formula & case & theory & computed min. direct gap [eV] \\
\hline
Pb2Sn2I7Br & two-dimensional crystal, under an in-plane biaxial strain of +1% & hybrid DFT (HSE06) & 3.201 \\